DFT results

A nearest-neighbor C_i–B_Si pair in diamond cubic elemental silicon [No. 227] (in its lowest form at each charge) was studied in HSE06, where its hydrostatic strain-induced shift in formation energy for charge state q = +1 at ΔV/V = -1.5%, with EF at the valence band maximum equals -36 meV, its hydrostatic strain-induced shift in formation energy for charge state q = +1 at ΔV/V = +1.5%, with EF at the valence band maximum equals 34 meV, its formation enthalpy change of the defect in charge state +1 with uniaxial loading along [110] to -1% strain, preferred orientation, Fermi energy at the valence-band edge equals 1 meV and its formation enthalpy change of the defect in charge state +1 with uniaxial loading along [110] to +1% strain, preferred orientation, Fermi energy at the valence-band edge equals -9 meV.

The Fe_i defect in 4H-carborundum [No. 186] (in its lowest form at each charge) was studied in HSE06 (remark: not checked against measurements), where its hydrostatic strain-induced shift in formation energy for charge state q = +2 at ΔV/V = -1.5%, with EF at the valence band maximum equals 111 meV, its hydrostatic strain-induced shift in formation energy for charge state q = +2 at ΔV/V = +1.5%, with EF at the valence band maximum equals -105 meV, its change in defect formation energy at -2% biaxial strain in the (001) plane for charge state +2, with the Fermi level at the VBM equals 534 meV, its change in defect formation energy at +2% biaxial strain in the (001) plane for charge state +2, with the Fermi level at the VBM equals -140 meV, its formation energy change ΔE_form at the VBM for defect charge +2 (uniaxial stress ∥ [100], -1% strain) equals 205 meV and its formation energy change ΔE_form at the VBM for defect charge +2 (uniaxial stress ∥ [100], +1% strain) equals 5 meV.